NaCuHfSe3 [Pnma]
functional: r2SCAN meta-GGA
magnitude of the Cu quadrupole coupling constant: 10.5 MHz
highest nuclear quadrupole resonance frequency of copper: 5.30 MHz
principal EFG component Vzz at the Hf site: -6.93 ×10²¹ V/m²
electric field gradient asymmetry η at the hafnium nucleus: 0.43
magnitude of the Hf quadrupole coupling constant: 565 MHz
highest nuclear quadrupole resonance frequency of hafnium: 119 MHz

C8H10KNO6S [P-1]
functional: r2SCAN+rVV10
magnitude of the N quadrupole coupling constant: 3.05 MHz
highest nuclear quadrupole resonance frequency of nitrogen: 2.68 MHz
principal EFG component Vzz at the S site: 6.95 ×10²¹ V/m²
electric field gradient asymmetry η at the sulfur nucleus: 0.12
magnitude of the S quadrupole coupling constant: 11.7 MHz
highest nuclear quadrupole resonance frequency of sulfur: 5.85 MHz

CuNiSe4 [C2/m]
functional: r2SCAN meta-GGA
magnitude of the Ni quadrupole coupling constant: 1.71 MHz
highest nuclear quadrupole resonance frequency of nickel: 0.889 MHz

MgPd4Al3 [P4/mmm]
functional: r2SCAN meta-GGA
magnitude of the Pd quadrupole coupling constant: 8.84 MHz
highest nuclear quadrupole resonance frequency of palladium: 2.51 MHz

Rb2BO2(OH) [Pnma]
functional: r2SCAN meta-GGA
magnitude of the B quadrupole coupling constant: 2.43 MHz
highest nuclear quadrupole resonance frequency of boron: 1.32 MHz

Ti2Ni9In [P4/mmm]
functional: r2SCAN meta-GGA
magnitude of the In quadrupole coupling constant: 25.3 MHz
highest nuclear quadrupole resonance frequency of indium: 4.22 MHz

CoNiP2 [Pmc21]
functional: r2SCAN meta-GGA
magnitude of the Ni quadrupole coupling constant: 6.93 MHz
highest nuclear quadrupole resonance frequency of nickel: 3.70 MHz

SrMgAu10 [Pmmm]
functional: r2SCAN meta-GGA
magnitude of the Mg quadrupole coupling constant: 9.73 MHz
highest nuclear quadrupole resonance frequency of magnesium: 2.80 MHz

Cs3SbS3 [P213]
functional: r2SCAN+rVV10
magnitude of the S quadrupole coupling constant: 24.8 MHz
highest nuclear quadrupole resonance frequency of sulfur: 12.4 MHz

BaSr10Ca2 [Fmmm]
functional: r2SCAN meta-GGA
magnitude of the Ca quadrupole coupling constant: 1.25 MHz
highest nuclear quadrupole resonance frequency of calcium: 0.267 MHz

La2ScPd4Ga3 [P-4m2]
functional: r2SCAN meta-GGA
magnitude of the Sc quadrupole coupling constant: 16.6 MHz
highest nuclear quadrupole resonance frequency of scandium: 3.56 MHz

Pt2MnGa [I4/mmm]
functional: r2SCAN meta-GGA
magnitude of the Ga quadrupole coupling constant: 3.30 MHz
highest nuclear quadrupole resonance frequency of gallium: 1.65 MHz